Calculations on an In atom (with a share of the trapped electrons; neighbours O at 2.17, 2.22 and 2.23 Å; nearest metal Zn at 2.58 Å; 1.42 Å from the defect) at an O vacancy with one H 2.7 Å away (charge -1; as H on metal; the missing O was bonded to 1 In and 3 Zn; the metals nearest to the vacant site are In at 1.4 Å, Zn at 2.2 Å, Zn at 2.4 Å, Zn at 3.0 Å and In at 3.2 Å) in InGaZnO$_{4}$ in the amorphous phase with HSE06 ΔSCF on r2SCAN geometries (remark: not checked against measurements; a learned potential made the glass; metals trap two of the electrons, and in HSE06 such forms are almost never as stable as charge +1; includes a lasting rearrangement of the glass; without the cell's charged background, about 0.2 eV higher per unit of positive charge) yield an In 3d chemical shift in binding energy, referenced to the average of all In sites in the defect-free film of -0.35 eV.
Calculations on the recoil ejection of O from the surface of unterminated amorphous Al$_{2}$O$_{3}$ (O atom 0.71 Å below the topmost atom, with 3 O-Al bonds to the surface, 12.44 eV recoil along the outward surface normal, 1.11 nm² cell, 0 K, single trajectory) with r2SCAN molecular dynamics (remark: a learned potential made the glass) yield an atomic-sphere-projected spin magnetic moment of the oxygen at 50.77 fs into the trajectory of 1.41 μ_B and an atomic-sphere-projected spin magnetic moment of the oxygen at 64.24 fs into the trajectory of 1.46 μ_B.
With DD-RSH-CAM, we obtain for Pd on Mg's site in MgAl2O4 spinel (Fd-3m) a ZPL (h⁺ capture at q = -1) of 5.58 eV, a Franck–Condon relaxation energy on hole trapping by the -1 charge state of 1.13 eV, an average phonon energy for hole capture in charge state -1 of 85 meV, a lower limit of the Huang-Rhys parameter for hole capture at q = -1 of 13.3, a classical barrier height E$_{b}$ for nonradiative h⁺ capture at q = -1 of 4.37 eV and a peak emission energy E$_{em}$ for hole capture at charge -1 (if radiative) of 4.45 eV.
Calculations on an O atom (bonded to 2 In and 1 Ga; 2.90 Å from the defect) at interstitial H (charge +1; as a hydroxyl; nearest metals Ga at 2.2 Å, Ga at 2.4 Å, Ga at 2.5 Å, In at 2.9 Å and Ga at 3.3 Å) in a-In-Ga-O (cation ratio In:Ga = 1:2) with r²SCAN (remark: not checked against measurements; a learned potential made the glass; without the cell's charged background, about 0.2 eV higher per unit of positive charge; with the core hole its sign may differ) yield a ΔE$_{B}$(O 1s, initial state) with respect to the pristine-film O average of 0.20 eV and a defect-induced initial-state shift in the O 1s binding energy of the same atom of 0.34 eV.
Calculations on a surface N atom (bonded to 2 Si, and to C of the adsorbate; 0.3 Å below the adsorbate-free surface's top heavy atom; one of 2 alike) beside intact adsorbed hexafluoroacetylacetone (enol) on bare (0001) β-Si$_{3}$N$_{4}$ (at a coverage of 0.67/nm²) with HSE06 ΔSCF on r2SCAN+rVV10 geometries (remark: its lab check passed, but had no case like this; the surface is metastable, as it has a lower form; at best metastable, as a reacted form is lower) yield a N 1s core-level binding energy (CLBE, from the surface's pre-adsorption vacuum level, aligned to one measured peak) of 403.63 eV and a N 1s BE shift from the substrate signal of 0.97 eV.
Calculations on SiH$_{2}$Cl adsorbed on Si-terminated tetragonal WSi$_{2}$(112) precovered with 4.8 CH$_{3}$ per nm² (in-plane cell area 1.24 nm²) with rev-vdW-DF2 (remark: this method missed its lab check on clean surfaces; the surface itself rearranges; the layer rearranges into a higher form than its reference, and a lower one may exist) yield an E$_{form}$ (ref. SiH$_{4}$(g), HCl(g), H$_{2}$(g)) of -0.86 eV and a ΔE$_{ads}$ relative to the clean surface (positive = weaker adsorption) of 0.84 eV.
With PBEsol on r2SCAN geometries, we obtain for an added Au atom in a-SiO$_{2}$ (q = +3 e, Fermi level in mid-gap, arithmetic mean over the global-minimum sites of the cells) (remark: not checked against measurements; a learned potential made the glass; charge or spin leaves the guest in some cells; an electronic state is unsure) a solution energy relative to bulk Au of 10.80 eV and an insertion energy relative to an isolated Au atom of 7.06 eV.
With ωB97M-V/SMD//B3LYP-D4, we obtain for the aqueous cleavage of the Sc-O bond of Sc(OH)2(H2O)-OSc(OH)2(H2O) (a cluster model of Sc2O3) by HF2⁻ (3 further explicit waters, etchant at 1 mol/L, a path on which the metal first binds the new group) (remark: this method missed its lab check; includes the metal's uptake of water; the metal may hold too few waters; forms with a further bridge, which can be much lower, were left out) a free energy of the product complex with respect to the isolated reactants at 25 °C of -122.7 kJ mol⁻¹.
With r2SCAN with a full core hole, we obtain for an O atom (neighbours Ga at 1.85 Å (which has 4 O), Zn at 1.97 Å (3 O), Zn at 2.04 Å (5 O), Zn at 2.21 Å (4 O); 2.92 Å from the defect) at an O vacancy (charge 0; the missing O was bonded to 1 Ga and 3 Zn; nearest metals Ga at 1.6 Å, Zn at 1.6 Å, Zn at 2.1 Å, Zn at 2.4 Å and Ga at 3.4 Å) in amorphous In-Ga-Zn oxide (In:Ga:Zn = 1:3:6) (1 eV broadening, energy scale calibrated to ZnO's measured peak) (remark: not checked against measurements; a learned potential made the glass) an absolute height of the 1st of 4 peaks in the oxygen K-edge absorption spectrum of 0.92 Mb, an O K-edge XAS peak cross-section (peak 2 of 4) of 0.81 Mb, an O K-edge XANES peak cross-section (peak 3 of 4) of 0.56 Mb and a σ$_{abs}$ at the 4th of 4 O K-edge maxima of 0.44 Mb.
Calculations on the Ca-Ta pair (Ca$_{\mathrm{Hf}}$–Ta$_{\mathrm{Hf}}$) in monoclinic HfO$_{2}$ (P2$_{1}$/c, no. 14) (charge 0, spin 1/2, about C1 symmetry, nucleus: Hf with 7 O at 2.02 to 2.36 Å, 2.04 Å from the atom with the most spin) with HSE (remark: this charge is never the stable one; the isotropic part lacks core polarization) yield a ¹⁷⁷Hf principal hyperfine coupling constant (smallest in magnitude) of -24.6 MHz, an intermediate-magnitude principal value of the ¹⁷⁷Hf hyperfine tensor of -26.2 MHz and a ¹⁷⁷Hf A-tensor eigenvalue of largest magnitude of -28.6 MHz.
With optB86b-vdW on r2SCAN geometries, we obtain for Ir solute in W (Pm$\bar{3}$n, no. 223) (remark: the same calculation in r2SCAN missed its lab check on differences between solutes) a Q$_{vac}$ (equilibrium, from the most stable site) of 6.62 eV.
With r2SCAN on rescaled PBEsol geometries, we obtain for cleavage along a (0001) plane decorated with F interstitials in Co (P6$_{3}$/mmc, no. 194) (1 F per 4 primitive in-plane unit cells (planar density 4.78 × 10¹⁴ cm⁻²), electrically neutral cell, fracture plane between layers initially 1.98 Å apart) (remark: not checked against measurements) a change in unrelaxed cleavage energy per F atom with respect to the pristine crystal of -3.80 eV, an ideal cleavage strength (rigid separation, estimated at the opening where the PBEsol stress peaks) of 10.9 GPa and a relative change in cohesive strength vs. the pure crystal (estimated at the separation where the PBEsol traction peaks) of -68.7 %.